Relaxed structures from a DFT study of Ru(Me-amd)2(CO)2 adsorbed on Ru(10-15) precovered with 10.6 B per nm²

They can include metastable forms and reference structures, such as a clean host or a free molecule. Learned potentials proposed many of the starting structures, and made any amorphous part.

A slab (B18Ru100), relaxed in rev-vdW-DF2 with the first 50 atoms held:
118
Lattice="14.2115 0 0 -6.4626 11.9131 0 0 0 22.5" pbc="T T F"
Ru 7.378 0.919 6
Ru 6.086 3.301 6
Ru 4.793 5.684 6
Ru 3.501 8.067 6
Ru 2.208 10.449 6
Ru 0.273 0.148 6.134
Ru -1.02 2.53 6.134
Ru -2.312 4.913 6.134
Ru -3.605 7.296 6.134
Ru -4.897 9.678 6.134
Ru 4.793 1.058 6.804
Ru 3.501 3.441 6.804
Ru 2.208 5.824 6.804
Ru 0.916 8.206 6.804
Ru -0.377 10.589 6.804
Ru 11.899 0.287 6.937
Ru 10.607 2.67 6.937
Ru 9.314 5.053 6.937
Ru 8.022 7.435 6.937
Ru 6.729 9.818 6.937
Ru 2.208 1.198 7.607
Ru 0.916 3.581 7.607
Ru -0.377 5.963 7.607
Ru -1.669 8.346 7.607
Ru -2.962 10.729 7.607
Ru 9.314 0.427 7.741
Ru 8.022 2.81 7.741
Ru 6.729 5.192 7.741
Ru 5.437 7.575 7.741
Ru 4.144 9.957 7.741
Ru -0.377 1.338 8.411
Ru -1.669 3.72 8.411
Ru -2.962 6.103 8.411
Ru -4.254 8.485 8.411
Ru -5.547 10.868 8.411
Ru 6.729 0.567 8.544
Ru 5.437 2.949 8.544
Ru 4.144 5.332 8.544
Ru 2.852 7.714 8.544
Ru 1.559 10.097 8.544
Ru 11.25 1.477 9.214
Ru 9.957 3.86 9.214
Ru 8.665 6.242 9.214
Ru 7.372 8.625 9.214
Ru 6.08 11.008 9.214
Ru 4.144 0.706 9.348
Ru 2.852 3.089 9.348
Ru 1.559 5.471 9.348
Ru 0.267 7.854 9.348
Ru -1.026 10.237 9.348
Ru 8.612 1.594 10.003
Ru 7.34 3.97 9.992
Ru 6.041 6.363 10.004
Ru 4.742 8.738 10.008
Ru 3.459 11.156 9.988
Ru 1.55 0.831 10.128
Ru 0.254 3.235 10.142
Ru -2.335 7.984 10.124
Ru -1.007 5.611 10.179
Ru -3.62 10.38 10.169
Ru 6.063 1.741 10.84
Ru 2.217 8.92 10.813
Ru 0.888 11.278 10.837
Ru 13.147 0.969 10.93
Ru 4.781 4.127 10.882
Ru 10.574 5.747 10.938
Ru 3.49 6.528 10.903
Ru 11.905 3.389 10.961
Ru 9.298 8.127 10.96
Ru 8.017 10.53 10.97
Ru 3.478 1.854 11.566
Ru 2.204 4.237 11.604
Ru 8.022 5.887 11.613
Ru -0.474 9.061 11.571
Ru 5.446 10.663 11.597
Ru -1.73 11.38 11.638
Ru 10.579 1.16 11.695
Ru 9.281 3.482 11.716
Ru 0.919 6.702 11.74
Ru 6.704 8.264 11.675
Ru 0.807 1.977 12.415
Ru -0.377 4.394 12.505
Ru -1.805 6.803 12.463
Ru -3.027 9.094 12.451
Ru -4.352 11.588 12.533
Ru 7.969 1.263 12.646
Ru 6.819 3.759 12.616
Ru 5.598 6.05 12.638
Ru 4.213 8.529 12.643
Ru 3.091 10.913 12.642
B 3.556 5.655 12.947
Ru 12.482 2.13 13.188
B 10.44 2.595 13.242
Ru 11.157 4.56 13.192
Ru 9.792 6.87 13.195
Ru 8.536 9.26 13.179
Ru 7.197 11.616 13.205
B 5.897 1.997 13.288
B 2.67 7.183 13.251
Ru 1.51 9.029 13.291
B 11.457 0.163 13.375
Ru 4.093 3.574 13.411
B 8.937 4.755 13.39
B 7.531 7.282 13.379
B 6.339 9.498 13.38
B 1.112 11.172 13.415
B 2.546 1.749 13.593
B -0.388 8.007 13.625
B 1.805 3.284 13.667
B -0.21 6.197 13.694
B 4.975 10.419 13.744
B -2.86 10.716 13.727
B 6.36 0.381 13.753
B 7.542 5.631 13.757
Ru 4.309 0.762 13.922
Ru -0.801 10.258 13.863
Ru 1.794 5.31 13.976
B 1.081 7.234 14.156

A slab (B18Ru100), relaxed in rev-vdW-DF2 with the first 50 atoms held:
118
Lattice="14.2115 0 0 -6.4626 11.9131 0 0 0 22.5" pbc="T T F"
Ru 7.378 0.919 6
Ru 6.086 3.301 6
Ru 4.793 5.684 6
Ru 3.501 8.067 6
Ru 2.208 10.449 6
Ru 0.273 0.148 6.134
Ru -1.02 2.53 6.134
Ru -2.312 4.913 6.134
Ru -3.605 7.296 6.134
Ru -4.897 9.678 6.134
Ru 4.793 1.058 6.804
Ru 3.501 3.441 6.804
Ru 2.208 5.824 6.804
Ru 0.916 8.206 6.804
Ru -0.377 10.589 6.804
Ru 11.899 0.287 6.937
Ru 10.607 2.67 6.937
Ru 9.314 5.053 6.937
Ru 8.022 7.435 6.937
Ru 6.729 9.818 6.937
Ru 2.208 1.198 7.607
Ru 0.916 3.581 7.607
Ru -0.377 5.963 7.607
Ru -1.669 8.346 7.607
Ru -2.962 10.729 7.607
Ru 9.314 0.427 7.741
Ru 8.022 2.81 7.741
Ru 6.729 5.192 7.741
Ru 5.437 7.575 7.741
Ru 4.144 9.957 7.741
Ru -0.377 1.338 8.411
Ru -1.669 3.72 8.411
Ru -2.962 6.103 8.411
Ru -4.254 8.485 8.411
Ru -5.547 10.868 8.411
Ru 6.729 0.567 8.544
Ru 5.437 2.949 8.544
Ru 4.144 5.332 8.544
Ru 2.852 7.714 8.544
Ru 1.559 10.097 8.544
Ru 11.25 1.477 9.214
Ru 9.957 3.86 9.214
Ru 8.665 6.242 9.214
Ru 7.372 8.625 9.214
Ru 6.08 11.008 9.214
Ru 4.144 0.706 9.348
Ru 2.852 3.089 9.348
Ru 1.559 5.471 9.348
Ru 0.267 7.854 9.348
Ru -1.026 10.237 9.348
Ru 8.617 1.583 9.999
Ru 7.334 3.979 9.999
Ru 6.046 6.349 10.01
Ru 4.751 8.749 10.005
Ru 3.456 11.134 10.001
Ru -2.332 7.978 10.145
Ru 1.538 0.836 10.15
Ru 0.253 3.237 10.163
Ru -1.014 5.598 10.158
Ru -3.617 10.374 10.188
Ru 6.067 1.756 10.868
Ru 4.788 4.124 10.851
Ru 10.584 5.729 10.947
Ru 3.531 6.543 10.886
Ru 2.207 8.915 10.871
Ru 0.887 11.274 10.855
Ru 13.157 0.962 10.959
Ru 11.902 3.382 10.978
Ru 9.303 8.143 10.98
Ru 8.001 10.507 10.99
Ru 3.467 1.838 11.575
Ru 9.291 3.484 11.614
Ru 2.199 4.257 11.628
Ru 0.904 6.685 11.624
Ru 6.706 8.258 11.614
Ru -0.44 9.056 11.574
Ru 5.427 10.649 11.62
Ru -1.742 11.403 11.633
Ru 10.578 1.131 11.666
Ru 8.038 5.886 11.655
Ru 0.818 2.001 12.474
Ru -0.378 4.428 12.48
Ru -1.736 6.727 12.468
Ru -2.989 9.093 12.518
Ru -4.383 11.574 12.517
Ru 6.867 3.745 12.635
Ru 2.991 10.837 12.601
Ru 8.042 1.309 12.73
Ru 5.606 6.079 12.659
B 3.555 5.577 12.869
B 2.746 7.157 12.871
Ru 4.379 8.559 12.881
Ru 12.426 2.132 13.176
Ru 11.053 4.454 13.21
Ru 9.874 6.879 13.171
Ru 7.178 11.604 13.24
B 5.893 1.997 13.271
Ru 8.45 9.201 13.256
B 1.03 11.05 13.302
B 11.39 0.247 13.41
B 10.205 2.334 13.391
Ru 4.16 3.595 13.386
B 8.839 4.916 13.397
B 7.733 7.039 13.412
Ru 1.378 8.68 13.421
B 2.596 2.026 13.648
B 1.72 3.534 13.633
B 0.031 6.71 13.635
B -0.797 8.244 13.638
B 6.307 9.594 13.568
B 8.842 3.264 13.749
B 6.317 7.877 13.742
B -2.895 10.776 13.725
B 6.399 0.404 13.772
B 4.876 10.53 13.764
Ru 4.289 0.825 13.9
Ru 1.724 5.574 13.945
Ru -0.849 10.326 13.893

A slab (B18Ru100), relaxed in rev-vdW-DF2 with the first 50 atoms held:
118
Lattice="14.2115 0 0 -6.4626 11.9131 0 0 0 22.5" pbc="T T F"
Ru 7.378 0.919 6
Ru 6.086 3.301 6
Ru 4.793 5.684 6
Ru 3.501 8.067 6
Ru 2.208 10.449 6
Ru 0.273 0.148 6.134
Ru -1.02 2.53 6.134
Ru -2.312 4.913 6.134
Ru -3.605 7.296 6.134
Ru -4.897 9.678 6.134
Ru 4.793 1.058 6.804
Ru 3.501 3.441 6.804
Ru 2.208 5.824 6.804
Ru 0.916 8.206 6.804
Ru -0.377 10.589 6.804
Ru 11.899 0.287 6.937
Ru 10.607 2.67 6.937
Ru 9.314 5.053 6.937
Ru 8.022 7.435 6.937
Ru 6.729 9.818 6.937
Ru 2.208 1.198 7.607
Ru 0.916 3.581 7.607
Ru -0.377 5.963 7.607
Ru -1.669 8.346 7.607
Ru -2.962 10.729 7.607
Ru 9.314 0.427 7.741
Ru 8.022 2.81 7.741
Ru 6.729 5.192 7.741
Ru 5.437 7.575 7.741
Ru 4.144 9.957 7.741
Ru -0.377 1.338 8.411
Ru -1.669 3.72 8.411
Ru -2.962 6.103 8.411
Ru -4.254 8.485 8.411
Ru -5.547 10.868 8.411
Ru 6.729 0.567 8.544
Ru 5.437 2.949 8.544
Ru 4.144 5.332 8.544
Ru 2.852 7.714 8.544
Ru 1.559 10.097 8.544
Ru 11.25 1.477 9.214
Ru 9.957 3.86 9.214
Ru 8.665 6.242 9.214
Ru 7.372 8.625 9.214
Ru 6.08 11.008 9.214
Ru 4.144 0.706 9.348
Ru 2.852 3.089 9.348
Ru 1.559 5.471 9.348
Ru 0.267 7.854 9.348
Ru -1.026 10.237 9.348
Ru 8.609 1.586 9.994
Ru 7.345 3.967 9.991
Ru 6.052 6.357 10.007
Ru 4.751 8.756 10.006
Ru 3.453 11.143 9.989
Ru 1.541 0.838 10.142
Ru -2.334 7.981 10.141
Ru 0.267 3.246 10.158
Ru -1.011 5.6 10.158
Ru -3.628 10.366 10.185
Ru 6.055 1.736 10.827
Ru 0.876 11.277 10.828
Ru 13.165 0.968 10.945
Ru 4.804 4.139 10.869
Ru 10.576 5.742 10.944
Ru 3.546 6.55 10.882
Ru 2.212 8.919 10.872
Ru 11.918 3.38 10.961
Ru 9.283 8.126 10.987
Ru 7.995 10.498 10.987
Ru 3.469 1.832 11.578
Ru 2.233 4.267 11.619
Ru 8.026 5.873 11.631
Ru 0.913 6.694 11.62
Ru 6.692 8.256 11.608
Ru -0.452 9.059 11.577
Ru 5.422 10.672 11.63
Ru -1.76 11.383 11.64
Ru 10.558 1.143 11.692
Ru 9.301 3.461 11.691
Ru 0.849 2.014 12.454
Ru -0.328 4.449 12.49
Ru -1.727 6.76 12.454
Ru -3.025 9.074 12.501
Ru -4.385 11.575 12.498
Ru 7.94 1.225 12.635
Ru 6.834 3.72 12.588
Ru 2.966 10.848 12.589
B 3.624 5.575 12.856
Ru 5.697 6.125 12.871
B 2.767 7.149 12.851
Ru 4.364 8.584 12.87
Ru 12.494 2.132 13.184
B 10.451 2.585 13.242
Ru 11.188 4.544 13.184
Ru 9.818 6.845 13.223
Ru 7.214 11.643 13.223
B 5.898 1.978 13.292
Ru 8.413 9.188 13.283
B 0.998 11.02 13.295
B 11.414 0.265 13.408
Ru 4.151 3.584 13.418
B 9.031 4.655 13.407
Ru 1.387 8.677 13.418
B 7.684 7.12 13.546
B 6.28 9.706 13.546
B 1.734 3.549 13.622
B 0.04 6.67 13.625
B 2.603 2.041 13.657
B 6.275 8.029 13.748
B -0.753 8.219 13.657
B -2.905 10.759 13.708
B 6.36 0.369 13.77
B 7.584 5.412 13.765
B 4.791 10.553 13.764
Ru 4.271 0.808 13.909
Ru 1.768 5.587 13.936
Ru -0.87 10.29 13.907

A slab (B18Ru100), relaxed in rev-vdW-DF2 with the first 50 atoms held:
118
Lattice="14.2115 0 0 -6.4626 11.9131 0 0 0 22.5" pbc="T T F"
Ru 7.378 0.919 6
Ru 6.086 3.301 6
Ru 4.793 5.684 6
Ru 3.501 8.067 6
Ru 2.208 10.449 6
Ru 0.273 0.148 6.134
Ru -1.02 2.53 6.134
Ru -2.312 4.913 6.134
Ru -3.605 7.296 6.134
Ru -4.897 9.678 6.134
Ru 4.793 1.058 6.804
Ru 3.501 3.441 6.804
Ru 2.208 5.824 6.804
Ru 0.916 8.206 6.804
Ru -0.377 10.589 6.804
Ru 11.899 0.287 6.937
Ru 10.607 2.67 6.937
Ru 9.314 5.053 6.937
Ru 8.022 7.435 6.937
Ru 6.729 9.818 6.937
Ru 2.208 1.198 7.607
Ru 0.916 3.581 7.607
Ru -0.377 5.963 7.607
Ru -1.669 8.346 7.607
Ru -2.962 10.729 7.607
Ru 9.314 0.427 7.741
Ru 8.022 2.81 7.741
Ru 6.729 5.192 7.741
Ru 5.437 7.575 7.741
Ru 4.144 9.957 7.741
Ru -0.377 1.338 8.411
Ru -1.669 3.72 8.411
Ru -2.962 6.103 8.411
Ru -4.254 8.485 8.411
Ru -5.547 10.868 8.411
Ru 6.729 0.567 8.544
Ru 5.437 2.949 8.544
Ru 4.144 5.332 8.544
Ru 2.852 7.714 8.544
Ru 1.559 10.097 8.544
Ru 11.25 1.477 9.214
Ru 9.957 3.86 9.214
Ru 8.665 6.242 9.214
Ru 7.372 8.625 9.214
Ru 6.08 11.008 9.214
Ru 4.144 0.706 9.348
Ru 2.852 3.089 9.348
Ru 1.559 5.471 9.348
Ru 0.267 7.854 9.348
Ru -1.026 10.237 9.348
Ru 8.609 1.586 9.988
Ru 7.342 3.97 9.988
Ru 6.045 6.365 10.001
Ru 4.753 8.745 10
Ru 3.454 11.14 9.987
Ru 1.549 0.84 10.145
Ru -2.328 7.987 10.144
Ru 0.257 3.236 10.16
Ru -1.022 5.597 10.159
Ru -3.615 10.373 10.184
Ru 6.064 1.744 10.84
Ru 0.888 11.281 10.841
Ru 13.162 0.972 10.945
Ru 4.802 4.129 10.869
Ru 10.576 5.738 10.946
Ru 3.513 6.533 10.876
Ru 2.201 8.922 10.87
Ru 11.889 3.366 10.955
Ru 9.312 8.128 10.97
Ru 8.014 10.522 10.97
Ru 3.481 1.841 11.571
Ru 2.224 4.252 11.622
Ru 8.024 5.891 11.614
Ru 0.897 6.695 11.623
Ru -0.438 9.063 11.571
Ru 5.435 10.662 11.614
Ru -1.737 11.394 11.64
Ru 10.557 1.119 11.697
Ru 9.281 3.476 11.696
Ru 6.712 8.266 11.68
Ru 0.856 1.989 12.455
Ru -0.295 4.465 12.514
Ru -1.744 6.779 12.453
Ru -2.997 9.078 12.516
Ru -4.365 11.597 12.513
Ru 7.956 1.233 12.644
Ru 6.836 3.754 12.614
Ru 5.604 6.059 12.644
Ru 4.257 8.542 12.639
Ru 2.997 10.831 12.616
B 3.569 5.557 12.879
B 2.726 7.11 12.879
B 10.444 2.581 13.183
Ru 9.797 6.864 13.201
Ru 8.543 9.26 13.185
Ru 7.22 11.618 13.2
B 5.932 1.998 13.319
Ru 12.464 2.071 13.269
Ru 11.12 4.552 13.269
B 1.034 11.037 13.323
B 11.407 0.102 13.387
Ru 4.162 3.572 13.404
B 8.891 4.738 13.386
B 7.551 7.285 13.387
Ru 1.385 8.692 13.404
B 6.345 9.505 13.387
B 1.812 3.52 13.612
B 0.059 6.75 13.613
B 2.608 1.992 13.658
B -0.79 8.248 13.657
B -2.896 10.764 13.723
B 6.389 0.384 13.774
B 7.509 5.624 13.756
B 4.929 10.374 13.757
Ru 4.297 0.812 13.908
Ru -0.852 10.309 13.905
Ru 1.729 5.565 13.954
B -1.354 3.889 14.105

A slab (B18C10H18N4O2Ru101), relaxed in rev-vdW-DF2 with the first 50 atoms held:
153
Lattice="14.2115 0 0 -6.4626 11.9131 0 0 0 27.5" pbc="T T F"
Ru 7.378 0.919 6
Ru 6.086 3.301 6
Ru 4.793 5.684 6
Ru 3.501 8.067 6
Ru 2.208 10.449 6
Ru 0.273 0.148 6.134
Ru -1.02 2.53 6.134
Ru -2.312 4.913 6.134
Ru -3.605 7.296 6.134
Ru -4.897 9.678 6.134
Ru 4.793 1.058 6.803
Ru 3.501 3.441 6.803
Ru 2.208 5.824 6.803
Ru 0.916 8.206 6.803
Ru -0.377 10.589 6.803
Ru 11.899 0.287 6.937
Ru 10.607 2.67 6.937
Ru 9.314 5.053 6.937
Ru 8.022 7.435 6.937
Ru 6.729 9.818 6.937
Ru 2.208 1.198 7.607
Ru 0.916 3.581 7.607
Ru -0.377 5.963 7.607
Ru -1.669 8.346 7.607
Ru -2.962 10.729 7.607
Ru 9.314 0.427 7.741
Ru 8.022 2.81 7.741
Ru 6.729 5.192 7.741
Ru 5.437 7.575 7.741
Ru 4.144 9.957 7.741
Ru -0.377 1.338 8.41
Ru -1.669 3.72 8.41
Ru -2.962 6.103 8.41
Ru -4.254 8.485 8.41
Ru -5.547 10.868 8.41
Ru 6.729 0.567 8.544
Ru 5.437 2.949 8.544
Ru 4.144 5.332 8.544
Ru 2.852 7.714 8.544
Ru 1.559 10.097 8.544
Ru 11.25 1.477 9.214
Ru 9.957 3.86 9.214
Ru 8.665 6.242 9.214
Ru 7.372 8.625 9.214
Ru 6.08 11.008 9.214
Ru 4.144 0.706 9.348
Ru 2.852 3.089 9.348
Ru 1.559 5.471 9.348
Ru 0.267 7.854 9.348
Ru -1.026 10.237 9.348
Ru 8.63 1.589 10.002
Ru 7.33 3.984 10.005
Ru 6.054 6.351 10.008
Ru 4.753 8.748 10.007
Ru 3.452 11.127 10.019
Ru -1.023 5.593 10.145
Ru -2.332 7.979 10.139
Ru -3.657 10.369 10.141
Ru 1.552 0.842 10.152
Ru 0.253 3.241 10.167
Ru 6.087 1.763 10.874
Ru 4.785 4.123 10.868
Ru 3.535 6.549 10.878
Ru 2.195 8.907 10.902
Ru 0.906 11.28 10.871
Ru 13.165 0.964 10.957
Ru 11.908 3.39 10.981
Ru 10.601 5.739 10.959
Ru 9.287 8.134 10.971
Ru 7.992 10.514 10.995
Ru 3.492 1.87 11.605
Ru 9.294 3.495 11.614
Ru 2.2 4.255 11.625
Ru 0.904 6.694 11.614
Ru 6.697 8.255 11.617
Ru -0.449 9.031 11.557
Ru 5.424 10.641 11.618
Ru -1.754 11.393 11.633
Ru 10.583 1.132 11.671
Ru 8.04 5.884 11.656
Ru -3.012 9.09 12.428
Ru 0.838 2.015 12.488
Ru -0.382 4.444 12.494
Ru -1.743 6.815 12.47
Ru -4.427 11.587 12.505
Ru 3.001 10.87 12.642
Ru 8.119 1.351 12.667
Ru 6.867 3.731 12.663
Ru 5.621 6.085 12.665
B 6.293 0.241 12.84
B 2.716 7.19 12.798
B 3.574 5.623 12.873
Ru 4.409 8.556 12.908
B 0.914 10.635 12.947
B 5.731 1.99 13.046
Ru 12.443 2.15 13.176
Ru 11.061 4.452 13.214
Ru 9.873 6.875 13.181
Ru 8.441 9.202 13.259
Ru 7.165 11.603 13.252
B 11.402 0.273 13.425
B 10.247 2.349 13.406
Ru 4.121 3.628 13.421
B 8.847 4.925 13.408
B 7.742 7.024 13.428
B -2.862 10.823 13.537
B 2.638 1.94 13.647
B 0.016 6.607 13.561
B 6.33 9.603 13.607
B 8.859 3.266 13.749
B 1.78 3.499 13.658
Ru 1.347 8.557 13.72
B 6.339 7.882 13.753
B 4.914 10.55 13.76
Ru 1.768 5.548 13.932
Ru -0.898 10.225 13.942
Ru 4.339 0.814 14.04
B -0.831 8.008 14.272
C 2.346 8.659 15.313
H -3.253 7.006 15.588
H -3.147 8.792 15.603
H -1.472 5.112 15.72
N -1.289 7.824 15.747
C -0.668 11.139 15.691
O 5.461 0.352 16.039
C -2.733 7.876 16.042
H 8.495 0.429 16.18
O 3.146 8.586 16.166
Ru 0.08 9.421 16.27
H 3.238 11.06 16.444
C -0.58 6.861 16.541
C -1.085 5.468 16.691
C 2.411 11.607 16.916
H -0.294 4.783 17.019
N 0.451 7.426 17.063
H -2.899 7.875 17.129
H 2.218 6.316 17.286
N 1.366 10.692 17.309
H -1.914 5.426 17.418
H 9.275 0.249 17.779
C 1.42 6.758 17.906
N -0.494 9.998 18.178
H -2.473 10.738 18.256
C 0.531 10.854 18.327
H 0.961 5.969 18.52
H 1.887 7.506 18.558
C -1.766 10.12 18.841
H -2.22 9.126 18.978
H 6.606 0.868 19.169
C 0.672 11.851 19.433
H 8.189 0.185 19.607
H -1.663 10.579 19.837
H 0.245 11.468 20.368

A slab (B18C10H18N4O2Ru101), relaxed in rev-vdW-DF2 with the first 50 atoms held:
153
Lattice="14.2115 0 0 -6.4626 11.9131 0 0 0 27.5" pbc="T T F"
Ru 7.378 0.919 6
Ru 6.086 3.301 6
Ru 4.793 5.684 6
Ru 3.501 8.067 6
Ru 2.208 10.449 6
Ru 0.273 0.148 6.134
Ru -1.02 2.53 6.134
Ru -2.312 4.913 6.134
Ru -3.605 7.296 6.134
Ru -4.897 9.678 6.134
Ru 4.793 1.058 6.803
Ru 3.501 3.441 6.803
Ru 2.208 5.824 6.803
Ru 0.916 8.206 6.803
Ru -0.377 10.589 6.803
Ru 11.899 0.287 6.937
Ru 10.607 2.67 6.937
Ru 9.314 5.053 6.937
Ru 8.022 7.435 6.937
Ru 6.729 9.818 6.937
Ru 2.208 1.198 7.607
Ru 0.916 3.581 7.607
Ru -0.377 5.963 7.607
Ru -1.669 8.346 7.607
Ru -2.962 10.729 7.607
Ru 9.314 0.427 7.741
Ru 8.022 2.81 7.741
Ru 6.729 5.192 7.741
Ru 5.437 7.575 7.741
Ru 4.144 9.957 7.741
Ru -0.377 1.338 8.41
Ru -1.669 3.72 8.41
Ru -2.962 6.103 8.41
Ru -4.254 8.485 8.41
Ru -5.547 10.868 8.41
Ru 6.729 0.567 8.544
Ru 5.437 2.949 8.544
Ru 4.144 5.332 8.544
Ru 2.852 7.714 8.544
Ru 1.559 10.097 8.544
Ru 11.25 1.477 9.214
Ru 9.957 3.86 9.214
Ru 8.665 6.242 9.214
Ru 7.372 8.625 9.214
Ru 6.08 11.008 9.214
Ru 4.144 0.706 9.348
Ru 2.852 3.089 9.348
Ru 1.559 5.471 9.348
Ru 0.267 7.854 9.348
Ru -1.026 10.237 9.348
Ru 8.631 1.588 9.999
Ru 7.325 3.983 10.011
Ru 6.051 6.355 10.013
Ru 4.758 8.748 10.004
Ru 3.457 11.128 10.006
Ru 1.548 0.831 10.149
Ru -2.322 7.986 10.145
Ru 0.246 3.24 10.154
Ru -1.016 5.601 10.16
Ru -3.646 10.363 10.153
Ru 6.082 1.76 10.862
Ru 4.793 4.132 10.892
Ru 10.585 5.734 10.944
Ru 3.534 6.55 10.889
Ru 2.201 8.909 10.884
Ru 0.896 11.287 10.876
Ru 13.158 0.958 10.954
Ru 11.904 3.387 10.977
Ru 9.306 8.141 10.988
Ru 8.001 10.515 10.994
Ru 3.482 1.885 11.576
Ru 9.296 3.491 11.614
Ru 2.194 4.251 11.63
Ru 0.908 6.677 11.621
Ru 6.709 8.257 11.621
Ru -0.406 9.059 11.596
Ru 5.432 10.644 11.617
Ru -1.745 11.387 11.644
Ru 10.581 1.131 11.668
Ru 8.037 5.892 11.656
Ru 0.805 2.006 12.457
Ru -0.378 4.43 12.481
Ru -1.733 6.741 12.473
Ru -3.004 9.071 12.501
Ru -4.403 11.588 12.522
Ru 6.878 3.728 12.636
Ru 2.998 10.845 12.617
Ru 8.115 1.344 12.673
Ru 5.613 6.098 12.664
B 3.561 5.554 12.837
B 6.255 0.292 12.906
B 2.78 7.143 12.889
Ru 4.401 8.561 12.905
B 5.675 2.016 12.982
B 0.962 10.838 13.081
Ru 12.428 2.14 13.176
Ru 11.063 4.456 13.209
Ru 9.873 6.872 13.182
Ru 8.459 9.205 13.261
Ru 7.165 11.6 13.252
B 11.398 0.255 13.418
B 10.23 2.342 13.397
B 8.844 4.918 13.4
B 7.741 7.033 13.424
Ru 1.372 8.603 13.45
Ru 4.093 3.616 13.477
B 2.548 1.889 13.591
B 1.736 3.5 13.635
B 0.022 6.717 13.643
B -0.828 8.282 13.62
B 6.322 9.598 13.59
B -2.848 10.779 13.576
B 8.84 3.257 13.741
B 6.333 7.883 13.757
B 4.893 10.536 13.77
Ru 1.726 5.566 13.934
Ru -0.841 10.344 14.035
Ru 4.293 0.856 14.066
C 4.633 2.055 15.536
O 4.716 3.281 15.608
H 2.614 10.839 15.806
H 1.676 9.365 16.09
H 7.863 2.347 16.236
N -0.696 10.641 16.158
C 0.586 11.19 16.422
H -2.043 9.062 16.452
C 1.847 10.389 16.456
H -0.338 8.57 16.564
N 6.922 0.543 16.679
H 8.989 1.037 16.697
Ru 4.796 0.536 16.85
C -1.054 9.367 16.818
C 2.995 0.05 16.866
C 8.001 1.476 16.897
O -4.572 11.614 16.904
H 3.629 3.837 17.528
H 2.254 10.34 17.48
H 7.966 1.839 17.938
H -1.104 9.483 17.911
H 2.397 2.765 18.242
N 4.381 2.031 18.271
C 3.439 3.124 18.34
N 5.209 0.125 18.917
H 0.402 10.762 19.082
C 4.777 1.318 19.321
H 3.528 3.661 19.297
C -0.432 11.145 19.693
H -0.999 10.271 20.06
H 0.018 11.647 20.565
C 4.694 1.794 20.742
H 5.003 2.845 20.825
H 3.656 1.719 21.104
H 5.322 1.191 21.406
